DFT results

Within HSE, CaAlH5 (P21/c, no. 14) is found to have a theoretical band gap of 3.62 eV.
Within HSE, Rb2SmAcTe4 (P2/m, no. 10) (remark: 4f levels left out) is found to have a theoretical band gap of 2.19 eV.
La2Ni2Ru (C2/c, no. 15) was studied in r²SCAN, where its theoretical band gap equals 0.00 eV.
Within HSE, Ti6OS2 (C2/m, no. 12) is found to have a theoretical band gap of 0.00 eV.